DFT results

At the r²SCAN level, tetragonal Sn4C3Ge (No. 115) shows a density of states within about 0.2 eV of the Fermi level of 0.083 states/eV per atom.
According to PBE, cubic ZrS2 (No. 225) (remark: doubtful) has a density of states within about 0.2 eV of the Fermi level of 0.126 states/eV per atom.
According to PBE, orthorhombic ordered Zr0.5Ti0.5Si (No. 26) has a density of states within about 0.2 eV of the Fermi level of 0.290 states/eV per atom.
According to LAK, tetragonal TaNbCN (No. 123) (-1.2% biaxial strain in the (100) plane) has a density of states within about 0.2 eV of the Fermi level of 0.383 states/eV per atom and a mean Fermi velocity of 8.868 10⁵ m/s.
According to PW91, NiW (R-3m) (on the lattice of NiFe) has a density of states within about 0.2 eV of the Fermi level of 0.846 states/eV per atom, a mean Fermi velocity of 5.388 10⁵ m/s and a largest spin moment on one atom of 0.000 μB.
According to LDA, monoclinic WMo4As4P (No. 8) (+2.4% biaxial strain in the (001) plane) has a density of states within about 0.2 eV of the Fermi level of 0.470 states/eV per atom, an energy relative to the unstrained cell of 23.48 meV/atom and a mean in-plane stress, positive in tension of 9.628 GPa.
At the LDA level, tetragonal WPt (No. 123) shows a density of states within about 0.2 eV of the Fermi level of 0.723 states/eV per atom and a mean Fermi velocity of 4.773 10⁵ m/s.
According to PBE, CuPt-ordered InSb0.5As0.5 (+2.4% biaxial strain in the (0001) plane, other dimensions held) (remark: doubtful) has a density of states within about 0.2 eV of the Fermi level of 0.040 states/eV per atom.